Computed values

| Crystal | Method | Remark | Result |
|---|---|---|---|
| CH₂CNC adsorbate on Ru(0001) | RPBE//rev-vdW-DF2 | the same calculation in rev-vdW-DF2 missed its lab check | formation energy E_f with respect to gaseous CH₄, NH₃ and H₂ 5.18 eV |
| CCHCHCCHCC adsorbed on Mo(110) | rev-vdW-DF2 | this method missed its lab check | formation energy referenced to gas-phase CH₄ and H₂ 5.74 eV |